Simulation summary

| compound | symmetry | case | theory | remark | electron band mass [m_0] |
|---|---|---|---|---|---|
| RbKCa2P2 | P4mm | - | TASK | - | 0.98 |
| phase III KNO3 | - | +1% biaxial strain in the (10-10) plane, other dimensions held | r2SCAN+D3(BJ) | - | 2.91 |
| ScYN2 | P-3m1 | - | AK13 | - | 0.30 |
| Sn3NO4F3 | R3 | - | r2SCAN+rVV10 | - | 1.95 |
| SrNb2O6 | C2/m | - | mBJ | - | 1.26 |
| Mg2HgI4 | R-3m | - | rVV10 | - | 0.43 |
| AgBS2 | I-42d | - | r²SCAN | - | 0.37 |
| NiZnSn2O6 | R3 | - | PBEsol | - | 0.22 |
| RbKAu2C4 | P-4m2 | - | r²SCAN | - | 0.31 |
| In2B2O4SeS | Cm | - | r2SCAN+D3(BJ) | doubtful | 0.37 |
| Sc3InO6 | P-3m1 | - | mTASK | - | 0.61 |
| In2Ga2AlP5 | R3m | - | LDA | - | 0.10 |
| PbZnSeTe | Cc | - | r²SCAN | doubtful: this method may have relaxed the cell to another structure than the given one | 0.31 |
| YZnAsS | R-3m | - | r2SCAN+D3(BJ) | - | 0.15 |
| NbRuP | F-43m | - | HSE06 | - | 0.28 |
| B3AlP3Sb | Cm | - | HLE16 | - | 0.40 |